Computed values

formula; space group; case; method; remark; result
Mn3Pt2Fe3; R-3m; at 4.5 GPa; PBEsol; not the ground state; volume 12.3 Å³ per atom
Cu₃AgCo₃; Imm2; -; EAM (force field); -; bulk modulus 130 GPa
Fe3Ir4; I4/mmm; -; MACE-MPA-0 (machine-learned potential); -; volume 13.4 Å³ per atom
CrAuSe4; P2/m; spins up-up-down; r2SCAN; -; "largest spin moment on one atom 2.773 μB; energy relative to the parallel start -14.20 meV per Cr atom"
SrPbPBr; R3m; +1.5% [11̄00] uniaxial strain; vdW-DF-cx; -; mean electron effective mass 0.29 electron masses
monoclinic Cu₂SiS₃; -; sheared by +5.4% between the [100] and [010] axes; PET-OMat-S (machine-learned potential); -; "energy relative to the unstrained cell 6.162 meV/atom; shear stress 2.039 GPa"
Li5CoSeO2; P4/mmm; -; MACE-MPA-0 (machine-learned potential); without LO-TO splitting; highest zone-center phonon frequency 583 cm⁻¹
CdAl2B6; P6/mmm; -; PBEsol; -; formation energy 0.18 eV per atom
GaBSbAs; Pmm2; -; RPA@r²SCAN; -; formation energy 0.07 eV per atom
Al₃Ni₂Ru₄Ti₃; P3̄m1; P3̄m1 site ordering, fraction of unlike pairs = 67%; PBEsol; -; volume 13.2 Å³ per atom
ordered Mo₀.₅W₀.₅Si₂; P4/nmm; -; r²SCAN+rVV10; -; density of states within about 0.4 eV of the Fermi level 0.087 states/eV per atom
Zn₃Cu₂AuHf₃; P6̄2m; -; r2SCAN; -; density of states within about 0.2 eV of the Fermi level 0.540 states/eV per atom
Ir₄FeLa₂Si₃; P4̄m2; -; PET-OMat-S (machine-learned potential); not the ground state; lowest optical phonon at the zone centre (negative if imaginary) 69.11 cm⁻¹
InS; P6₃/mmc; external pressure of 8 GPa; rev-vdW-DF2; -; hole mass (harmonic mean over directions) 0.383 m_e
COS; R3m; -; optPBE-vdW; -; volume 21.6 Å³ per atom
Al₂CoPt₂; I4/mmm; at the lattice parameters of Ru₂CoAl₂; PBEsol; -; net magnetic moment 0.32 μB per atom